crystal & system & theory & r_As-C of the bond to be broken, before breaking [Å] \\
\hline
otherwise clean AlAs(001)-c(4×4)β & reaction C2H5* → C2H5(g) (desorption of a radical) at a surface As atom, a neighbouring As bears nothing, the dimer is the middle one of its block, 1.28 nm² cell & r²SCAN+rVV10 & 1.97 \\